{"formula": "Pb2SeS", "sg": "#123", "xc": "LDA", "V/N [Å³ per atom]": 25.8}